Computed values

Crystal; Space group; Case; Theory; Remark; Result
Sc₂HfIn₃; P4/mmm, tetragonal; -; DFT (PBEsol); without LO-TO splitting; highest zone-center phonon frequency 206 cm-1
SrWO4; C2/c; K substituting for Sr, 1 in 4; hybrid DFT (HSE06); -; "computed widest gap near the Fermi level 5.703 eV; computed gap between filled and empty levels 0.000 eV; net spin moment of the cell 1 μB; largest spin moment on one atom 0.099 μB"